Computed values

Pb8STe7 (P-1, No. 2), point defect Te(Pb)⁰ (site 4 of 4), vs. pure elements, 32 atoms/cell | DFT (r2SCAN) | formation energy E_f: 2.0 eV
AgIn2SnSr (I4mm, No. 107), point defect Sn(In)⁰, vs. pure elements, 25 atoms/cell | DFT (PBEsol) | formation energy E_f: 0.2 eV
V5Pd7 (C2/m), neutral Pd-on-V antisite (next to 8 Pd and 4 V), 36-atom cell, V-rich | DFT (r2SCAN) (remark: doubtful) | formation energy E_f: -0.9 eV
Al6As4GaP3 (P-1, No. 2), point defect P(As)⁰ (next to 5 Al and 1 Ga), vs. pure elements, 28 atoms/cell | hybrid DFT (HSE06) (remark: doubtful: it includes the strain energy of another functional's geometry) | formation energy E_f: -0.2 eV
Al2Ga4InN7 (Cm, No. 8), point defect V(N)⁰ (site 3 of 7), vs. pure elements, 42 atoms/cell | DFT (PBEsol) (remark: doubtful: it relaxed to a cell whose proportions differ from the given one's by over 8%) | formation energy E_f: 3.2 eV
CdZnO2 (R3m), neutral Zn-on-Cd antisite (site 2 of 2), 32-atom cell, from the pure elements | DFT (r2SCAN) | formation energy E_f: -1.0 eV
HgIn4Te3 (P2/c, No. 13), point defect V(In)⁰ (next to 2 Hg and 4 Te), vs. pure elements, 32 atoms/cell | DFT (PBEsol) | formation energy E_f: 0.5 eV
Ag12AlZn3 (P4/mmm, No. 123), point defect V(Zn)⁰ (site 1 of 2), vs. pure elements, 32 atoms/cell | MACE-MPA-0 (machine-learned potential) | formation energy E_f: 0.8 eV
orthorhombic NiSiTi (Pnma, No. 62), point defect Ni(Ti)⁰, vs. pure elements, 24 atoms/cell | DFT (r2SCAN) | formation energy E_f: 2.1 eV
Co5Ni (P-62m, No. 189), point defect V(Co)⁰ (next to 10 Co and 2 Ni), 36-site supercell, μ_Ni at the Ni-rich limit | DFT (PBEsol) | formation energy E_f: 2.1 eV
FeMn3Si4 (R3, No. 146), point defect V(Si)⁰ (next to 1 Fe, 6 Mn and 6 Si), vs. pure elements, 32 atoms/cell | DFT (PBEsol) | formation energy E_f: 3.4 eV
BaPtZn (P6_3/mmc, No. 194), point defect V(Zn)⁰, vs. pure elements, 24 atoms/cell | PET-OMAD-S (machine-learned potential) | formation energy E_f: 1.1 eV
AlCuGa4O8 (F-43m, No. 216), point defect V(Ga)⁰, vs. pure elements, 28 atoms/cell | hybrid DFT (HSE06) (remark: doubtful: it includes the strain energy of another functional's geometry) | formation energy E_f: 5.9 eV
SrCuTiH6 (F-43m), neutral Cu vacancy, 36-atom cell, from the pure elements | BLYP (remark: doubtful: it includes the strain energy of another functional's geometry) | formation energy E_f: 0.2 eV
Ba3O6Ti2 (I4/mmm, No. 139), point defect V(Ba)⁰ (9-fold site), vs. pure elements, 44 atoms/cell | SevenNet-0 (machine-learned potential) | formation energy E_f: 1.2 eV
SnGe7Si4 (Pm), neutral Sn interstitial, 24-atom cell, from the pure elements | hybrid DFT (HSE06) (remark: doubtful: it includes the strain energy of another functional's geometry) | formation energy E_f: 4.2 eV